Formula; System; Theory; Remark; Mean initial-state chemical shift in O 1s binding energy with respect to the same sites in the defect-free host [eV]
InGaZnO4 (amorphous, low density, 5.24 g/cm³); "8 non-hydroxyl O atoms (those within 4 Å of the defect) at interstitial H (charge +1; as a hydroxyl; nearest metals Zn at 2.6 Å, In at 2.6 Å, In at 2.7 Å, Zn at 2.9 Å and Zn at 3.1 Å)"; DFT (r2SCAN); "not checked against measurements; a learned potential made the glass; without the cell's charged background, about 0.2 eV higher per unit of positive charge"; 0.23